Simulation summary

[LAK on r2SCAN geometries] a-InZnO (In:Zn = 1:3), Zn atom (bonded to 4 O; 2.68 Å from the defect) at interstitial H (charge -1; as a hydroxyl; nearest metals In at 2.6 Å, Zn at 2.7 Å, In at 2.7 Å, Zn at 2.9 Å and Zn at 2.9 Å) (remark: such values missed their lab check; a learned potential made the glass; it may ionize in a larger cell; metals trap two of the electrons, and in HSE06 such forms are almost never as stable as charge +1; includes a lasting rearrangement of the glass): ⁶⁷Zn quadrupolar coupling constant C_Q = 17.4 MHz
[RPBE] Zn at the coincidence interface of Mo(110) with Si-terminated 3C-SiC(111), one solute atom per 0.84 nm², matched at 6:5 surface cells, rotated by 19.5°, SiC strained by 2.3% and 0.2% (remark: the same calculation in r2SCAN missed its lab check; an idealized interface, with no sites tried inside the SiC; includes a transfer of charge that parted faces wouldn't have): solute-induced change in the work of separation per solute atom in the Rice-Wang model, solute on the SiC side after fracture (negative = embrittling) = -1.54 eV
[r2SCAN+rVV10] Q³ α-cristobalite SiO2(101) surface (4.9 SiOH nm⁻²), band of the torsion of OH bonded to Si (one mode per cell) at the reacting site before the step Hf-O-H* + GaMe3 → Hf-O-GaMe2* + CH4 (earlier: HfCl4 binds at O-H and loses Cl as HCl, then H2O replaces the grafted group's Cl with OH, releasing HCl (three times)), simulation cell of 1.6 nm² (remark: not checked against measurements): infrared intensity per cell for polarization perpendicular to the surface = 24 km/mol
[RPBE//rev-vdW-DF2] CH3CH2C(O)CHCCCH adsorbed on the Ir(100) surface (remark: the same calculation in rev-vdW-DF2 missed its lab check): ΔE_form with CH4, H2O and H2 gases as the energy reference = 8.84 eV
[PBE0-D3(BJ) on r2SCAN+rVV10 geometries] amorphous GeSe, reaction Ge-Ge + HCl → Ge-Cl + H-Ge of one molecule with one Ge-Ge bond, at one 2.47 Å bond picked as typical, with the attacked Ge bonded to 2 Se and 2 Ge, and the leaving Ge to 2 Se and 2 Ge at angles of 91°, 102° and 151° to the bond (remark: the same calculation in r2SCAN+rVV10 missed its lab check on reaction energies; a learned potential made the glass): product-state energy with the free molecule plus empty glass as the zero of energy (negative = more stable) = 1.41 eV
[r2SCAN meta-GGA] amorphous Ga2O3, Ga atom (bonded to 4 O; 3.78 Å from the defect) at an O vacancy with one H 2.3 Å away (charge -1; as H on metal; the missing O was bonded to 3 Ga; the metals nearest to the vacant site are Ga at 1.0 Å, Ga at 1.7 Å, Ga at 3.0 Å, Ga at 3.5 Å and Ga at 3.6 Å) (remark: such values missed their lab check; a learned potential made the glass; metals trap two of the electrons; includes a lasting rearrangement of the glass): C_Q(⁷¹Ga) = -27.9 MHz, quadrupolar asymmetry parameter ηQ = 0.77
[r2SCAN molecular dynamics] hydroxylated monoclinic HfO2(-111) (2.3 terminal and 2.3 bridging OH per nm²) with OH replaced by Cl at 3.1 per nm², recoil ejection of Hf from the surface, out-of-plane outward kick to Hf, recoil energy 20.13 eV, surface bonds 5 Hf-O and 2 Hf-Cl, 1.83 Å below the highest atom, 1.31 nm² cell, T 0 K, one MD run: outgoing polar angle θ_out of HfCl2O at the point of escape = 44 degrees, E_trans,∥(HfCl2O) on clearing the surface = 0.87 eV, kinetic energy of the HfCl2O group about its centre of mass as it comes free = 2.46 eV, kinetic energy in the slab upon escape of the HfCl2O species = 2.68 eV, largest substrate-atom displacement u_max at the instant the emitted HfCl2O gets clear = 0.81 Å
[BEEF-vdW on rev-vdW-DF2 geometries] bare rutile GeO2(110), ordered monolayer of the carboxylic acid C5H10O2 (R-COOH → RCOO* + H*, R = butyl, H* on a surface anion), 3.74 molecules per square nanometre, with 2 in the computational cell (remark: this kind of calculation missed its lab check; sensitive to the slab's thickness; such changes were mostly too negative): work function shift relative to the uncoated surface, from the vacuum potential step in the absence of band bending = -2.35 eV